DFT results

crystal  symmetry  system  method  remark  result
Ir (iridium)  Fm-3m  randomly placed interstitial O atoms, concentration of 12.0 per 100 host sites  PBEsol  -  rms displacement u$_{rms}$ of atoms from their lattice sites 0.24 Å; largest principal strain against the perfect crystal at equal volume (in any cell, uncertain by up to 2 points) 0.7 %; average number of iridium atoms coordinating an interstitial 4
molecular O$_2$ interstitial defect in amorphous InZnO (In/Zn = 5/1)  -  void-adjacent site where it sits as triplet O$_2$ in charge state 0, neither O bonded to a metal, E$_F$ at the CBM, relative to O$_2$ gas  HISS  a learned potential made the glass; not checked against measurements, and a related check on crystals missed; without dispersion; one site in one model; includes a lasting rearrangement of the glass  energy required to form the defect in charge state -1 0.17 eV
amorphous Ta$_2$O$_5$ surface with an OH density of 4.7 nm⁻²  -  bis(ethylcyclopentadienyl)ruthenium adsorbed on a full inhibitor layer of butanethiol (bound by BuSH + OH* → C4H9S* + H2O; 3.1 per nm²), less one molecule per cell,, supercell area of 1.27 nm²  optB88-vdW//r2SCAN+rVV10  not checked against measurements; one patch of a glass that a learned potential made; the slab has a lower form  molecular adsorption energy (negative if bound) -1.70 eV
wz-AlN with Sc on 16.7% of all cation sites, added plane by plane to adjacent (0001) layers  -  fully relaxed Al$_{40}$Sc$_8$N$_{48}$ supercell, single-domain  PBEsol  -  d33 8.5 pm/V; d31 -3.5 pm/V; d15 -4.2 pm/V; piezoelectric strain coefficient d33,f of a laterally clamped film, along c 5.64 pm/V
isolated neutral I–Ir diatomic system  -  lowest-energy electronic solution found, head-on encounter, energy as E$_{CM}$  scalar-relativistic PBE0  not checked against measurements  r$_{min}$ at 300 eV 1.018 Å; r$_{min}$ at 1000 eV 0.764 Å; r$_{min}$ at 3000 eV 0.563 Å
B at the Cu/β-Si$_3$N$_4$ coincidence phase boundary, (111) plane of Cu against (0001) plane of β-Si$_3$N$_4$  -  solute coverage 1 atom per 0.50 nm², 9:1 coincidence cell, 0° rotation, Si$_3$N$_4$ strained -0.3% and -0.3%  RPBE  the same calculation in r2SCAN missed its lab check; an idealized interface, with no sites tried inside the Si3N4; the fracture surfaces are metastable; the conductor would break within itself first  Rice-Wang change in work of separation per solute atom, solute on the Cu fracture surface (negative if embrittling) 0.29 eV
amorphous SiO$_2$ surface with an OH density of 4.1 nm⁻²  -  (cyclopentadienyl)tris(dimethylamido)hafnium adsorbed on a full inhibitor layer of butanoic acid (bound by nPrCOOH + OH* → C4H7O2* + H2O; 3.4 per nm²), supercell area of 1.45 nm²  r2SCAN+rVV10  one patch of a glass that a learned potential made; the slab has a lower form  closest H···H contact between the adsorbed molecule and the inhibitor layer 2.05 Å; Δz of the precursor's Hf from the undisturbed layer's top heavy atom, positive above it 0.1 Å; net charge of the adsorbed molecule by Bader charge analysis 0.02 e
gas-phase DI channel e⁻ + Mo(O)HCl → 2e⁻ + Mo(O)H⁺ + Cl  -  -  PBE0-D3(BJ)//ωB97X-D3(BJ)  not checked against measurements  minimum energy thermochemically required for the reaction at 0 K 12.59 eV
V_O near the interface of an amorphous Al$_2$O$_3$ layer on bixbyite In$_2$O$_3$(001)  -  in the amorphous Al$_2$O$_3$, 0.1 Å away from interface 1  HISS  one site in one model; shallow levels aren't counted; a nearby site is lower; a lower state of another sort isn't counted; includes a wider rearrangement of the stack; a lower structure may be missing  stable charge state with the Fermi level at the valence band maximum of bixbyite In$_2$O$_3$ 2 e; equilibrium charge state (E$_F$ at the CBM of bixbyite-type In$_2$O$_3$) 0.00 e
adsorbate-free W(100)  -  one impact of a neutral 25 eV He atom, incident along the normal, on a line that passes 0.70 Å from W at the top and 1.57 Å from W 1.5 Å below the top, slab at 0 K, at the moment of the greatest force on the projectile  PBEsol on r2SCAN geometries  not checked against measurements; one trajectory, not a mean  potential energy V (zero for the slab at rest with the projectile far away) 14.63 eV
gallium dangling bond back-bonded to three nitrogen atoms near the interface of Si$_3$N$_4$ with the (1-100) surface of GaN  -  0.7 Å into the GaN from interface 1, total charge 0, reaction: Ga• + H2 → Ga-H + H  r²SCAN  one path at one site in one model; the end was held apart, and is no minimum; a doubtful saddle; no saddle lies above both ends; only H's modes are counted; not checked against measurements  ZPE correction to E$_a$,fwd with ordinary hydrogen (protium) -0.168 eV; forward-barrier shift from zero-point motion with deuterium -0.119 eV; zero-point correction to the reverse barrier with hydrogen 0.000 eV; zero-point energy correction to the reverse barrier for deuterium 0.000 eV; ZPE(final state) − ZPE(initial state), H isotope -0.168 eV; change in reaction energy due to zero-point energy, deuterated -0.119 eV
otherwise clean GaAs(001)-β2(2×4)  -  reaction PH3(g) + CH3* → PH2* + CH4(g) (exchange with a surface group; the molecule's H atom bonds to the surface group's C atom, and the rest of the molecule stays on the surface) at a surface Ga atom at the trench's edge, a neighbouring As bears H, 2.55 nm² cell  rev-vdW-DF2//r2SCAN+rVV10  not checked against measurements  adsorption energy before reaction (negative if bound) -0.63 eV; reaction energy with both reactants and products at infinite separation -0.14 eV; reaction energy from separated reactants to adsorbed products, before desorption -0.35 eV; desorption energy of the gas-phase product 0.20 eV
monoclinic (P21/c) Hf0.5Zr0.5O2 with La on 6.25% of the cation sites and compensating vacancies on 1.56% of the O sites  -  clamped to the polar phase's (111) plane at 0% biaxial strain, in its own lowest orientation, one quasi-random Hf15Zr15La2O63 cell  r2SCAN+rVV10  not checked against measurements; the monoclinic phase is strongly distorted  total energy relative to the ferroelectric orthorhombic (Pca2_1) film 64.8 meV per formula unit
the product complex of the gas-phase ligand exchange SiH(N(CH3)2)3 + AlH3 → SiH2(N(CH3)2)2 + AlH2(N(CH3)2)  -  singlet  PBE0-D3(BJ)//ωB97X-D3(BJ)  not checked against measurements  298 K enthalpy referenced to the isolated reactants -126.4 kJ mol⁻¹
N$_2$H$_4$* dissociation to NH$_2$NH* + H* on Cl/Mo(110) with 8.9 Cl atoms/nm²  -  A = 1.12 nm²  harmonic transition-state theory on RPBE//rev-vdW-DF2  the layer rearranges into a higher form than its reference, and a lower one may exist; the barrier may be too high, as the path starts above the reactants' lowest state; the reactant is unbound in this method, so this means little  log10 of the forward rate constant in s⁻¹ at 200 °C 2.1; log10 of the forward rate constant in s⁻¹ at 300 °C 4.1; log10 of the forward rate constant in s⁻¹ at 400 °C 5.4
C54 TiSi2(001) with one adsorbed Ta atom per cell  -  157 Å² surface cell, with a the shortest axis and c the longest  r2SCAN + Boltzmann transport  this method missed its lab check on pure metals; the bare face reconstructs in this cell; includes a change of the whole surface's reconstruction  diffusivity of surface scattering, 1 - p (0 if perfectly specular) 0.779; Δρ·d per surface, thick-film limit, averaged over current directions 12.79 μΩ cm nm; dρ/d(1/t) per surface in the thick-film limit, J ∥ [100] 14.17 μΩ cm nm; dρ/d(1/t) per surface in the thick-film limit, J ∥ [010] 11.40 μΩ cm nm; effective diffuse-scattering area per defect 81.1 Å²; defect-induced increase in the resistivity-thickness product, scaled to a defect density of 1 nm⁻² 13.33 μΩ cm nm
hydroxylated monoclinic HfO$_2$ (-111) facet with 2.3 terminal OH and 2.3 μ-OH groups per nm²  -  surface O atom (bonded to Hf, and to Si of the adsorbate; accepting an H bond from O; level with the adsorbate-free surface's top heavy atom) beside the adsorbed product of the step O-H* + Si(nPr)(OMe)3 → O-Si(nPr)(OMe)2* + MeOH, adsorbed at an areal density of 0.76/nm²  r2SCAN on r2SCAN+rVV10 geometries  the product may have lower forms  Bader atomic charge q(O) in the electronic ground state -1.47 e; Bader charge of O with the core hole (hole charge included) -0.85 e
SiO2 on Si(001) under 1.5% biaxial compression  -  O atom (bonded to 2 Si at 1.62 to 1.65 Å with an angle of 131°; 3.1 Å from the defect's centre; 1.5 Å into the amorphous SiO2 from the interface) at a Si dangling bond (backed by three Si, a centre of the Pb family) (charge 0; spin moment 1 μB; 0.9 Å into the Si from the interface) in a stack  r2SCAN ΔSCF on HSE06 geometries  atoms' shifts narrowly missed their lab check; one small model of the interface; the mean of any spin-split line  ΔBE(O 1s) vs. the interior mean of defect-free amorphous SiO$_2$ -0.88 eV
amorphous Ga2O3  -  O atom (bonded to 3 Ga at 1.81 to 1.99 Å), defect-free, quenched sample 3  r2SCAN with semicore states  such values missed their lab check; a learned potential made the glass  C_Q (e²qQ/h) of ¹⁷O 6.67 MHz
amorphous InGaZnO4  -  In atom (bonded to 6 O; 2.92 Å from the defect) at interstitial H (charge +1; as a hydroxyl; nearest metals Ga at 2.5 Å, Zn at 2.5 Å, Zn at 2.7 Å, Ga at 2.7 Å and Ga at 2.8 Å)  LAK on r2SCAN geometries  such values missed their lab check, which had only other elements; a learned potential made the glass; includes a lasting rearrangement of the glass  C_Q(¹¹⁵In) 208 MHz
GaN (gallium mononitride)  P6$_3$mc  wurtzite-type, uniaxial tension along [0001] superimposed on a constant 8 GPa hydrostatic pressure, other stresses relaxed, stress and strain excluding the hydrostatic preload  r²SCAN  -  H(ε = 1%) − H(ε = 0) in tension 1.2 meV per atom; H(ε = 2.5%) − H(ε = 0) in tension 8.0 meV per atom; H(ε = 5%) − H(ε = 0) in tension 32.3 meV per atom; H(ε = 7.5%) − H(ε = 0) in tension 71.7 meV per atom; H(ε = 10%) − H(ε = 0) in tension 124.5 meV per atom; H(ε = 12.5%) − H(ε = 0) in tension 188.5 meV per atom
Al2 Sc1  Fd-3m  randomly placed Sc atoms on Al sites, concentration 9% on the aluminum sublattice, 5.9 per 100 sites overall  PBEsol  -  rms displacement u$_{rms}$ of atoms from their lattice sites 0.07 Å; largest principal strain against the perfect crystal at equal volume (in any cell, uncertain by up to 2 points) 0.3 %
reaction Ru(C2H5)Cp(CO)2* + O* → Ru(CH3CH)Cp(CO)2* + OH* on Ru(10-15)  -  -  r2SCAN+rVV10//rev-vdW-DF2  the same calculation in rev-vdW-DF2 missed its lab check  activation barrier from reactants adsorbed at infinite separation 2.75 eV
gaseous SnCl3(NEt2)  -  -  PBE0-D3(BJ)  -  μ 3.51 D; HOMO energy, E$_{HOMO}$ -7.08 eV; calculated HOMO/LUMO gap, ΔE$_H$-L 4.87 eV; zero-point vibrational energy 374.1 kJ mol⁻¹; standard molar entropy at 298 K 495 J/(mol K); ω of the strongest IR band (harmonic) 382 1/cm